DFT results

Crystal  Space group  Functional  Remark  Energy of mixing ΔE_mix (reference states: AgCuIn2S4 and AgCuIn2Te4, both in space group I-42m) [meV/atom]
AgCuIn2STe3  Cm  N12  -  19.96
AgCuIn2S3Te  Cm  r2SCANh  doubtful: it includes the strain energy of another functional's geometry  22.90